DFT results

Within PBEsol, GaIr2Li (space group Fm-3m, #225) is found to have a formation energy per atom of -0.28 eV/atom. FeSi4P4 (space group P1) was studied in r2SCAN, of the electrons alone, where its optical refractive index equals 3.829 and its refractive index anisotropy (Δn) equals 0.183.